DFT results

Compound & Space group & Case & Method & Remark & Result \\
\hline
Pd₆SnTe₂ & I4mm, no. 107 & (1 0 0) facet, film 8.0 angstroms in thickness & optB88-vdW & - & work function φ 4.70 eV \\
Cd₅ZnS₂Te₄ & Pm, no. 6 & neutral interstitial Zn, periodic cell with 24 atoms & HISS & doubtful: the k-points may have missed a band edge, or a crossing of bands & theoretical energy gap between occupied and unoccupied states 0.640 eV \\
ordered CoGa₀.₅Al₀.₅ & Fm-3m, no. 225 & (1 1 0) facet, film 10.0 angstroms in thickness & MACE-MPA-0 (machine-learned potential) & - & surface energy 1.79 J/m² \\
InAlAsSb & Pmn21 & (100) surface, 15.1 Å film & HSE12 & - & electron affinity (EA) 3.65 eV \\
TlCuHfS₃ & Cmcm, no. 63 & Ta atom occupying a Hf lattice site, on 1 of 6 sublattice sites & r2SCAN meta-GGA & - & length of lattice vector a 3.671 Å; b 14.31 Å; lattice constant c 9.720 Å; average distance from the dopant site to its 6 nearest neighbors 2.519 Å; relative change in mean atomic volume -0.877 % \\
Sr₃Pd₇Al₂ & C2/m, no. 12 & neutral Pd-on-Al antisite defect, periodic cell with 36 atoms & r2SCAN meta-GGA & - & density of electronic states g(E) within roughly 0.4 eV on either side of the Fermi level 0.357 states/eV per atom \\
NiAgCu₅ & I4mm, no. 107 & - & r2SCAN meta-GGA & doubtful: it includes the strain energy of another functional's geometry & formation energy 0.07 eV atom⁻¹ \\
Hf₃MnIr₂ & P4/mmm, no. 123 & (1 1 0) facet, film 9.2 angstroms in thickness & r2SCAN meta-GGA & - & theoretical energy gap 0.00 eV \\
GeRhTe₃ & R-3, no. 148 & atomically thin sheet, 1-layer & MACE-MPA-0 (machine-learned potential) & doubtful: it includes the strain energy of another functional's geometry & formation energy -0.24 eV atom⁻¹ \\
Mn2Zn5Ga & Pbam & neutral Zn vacancy (site 3 of 3), 32-atom cell & r2SCAN meta-GGA & - & mean outward NN displacement Δr around the defect -0.028 Å; max. displacement of host atoms 0.076 Å \\
ordered Ga₀.₈Al₀.₂P & R3m, no. 160 & - & r2SCAN meta-GGA & - & theoretical maximum bandgap in the neighbourhood of the Fermi energy 1.855 eV; theoretical energy gap between occupied and unoccupied states 1.855 eV \\
In₄GaP₃As₂ & Imm2, no. 44 & (1 0 0) facet, film 4.1 angstroms in thickness & HSE06 hybrid DFT & - & theoretical direct band gap 2.375 eV \\